First-principles data

TaMnCo<sub>2</sub> (space group Fm-3m) was studied in r2SCAN+rVV10, where its density of states within about 0.2 eV of the Fermi level equals 0.452 states/eV per atom, its mean Fermi velocity equals 3.732 10⁵ m/s, its spin polarisation near the Fermi level equals 79.41 % and its largest spin moment on one atom equals 3.623 μB.